compound & theory & remark & mass density (ρ) [g/cc] & Young's modulus [GPa] & mean cation coordination number & bond length averaged over all bonds [angstrom] & ΔE$_{f}$ [eV atom⁻¹] \\
\hline
amorphous Zn50Sn29Ga21 oxide & r2SCAN+rVV10 & a learned potential made the glass & 5.906 & 109.605 & 4.831 & 2.000 & -1.729 \\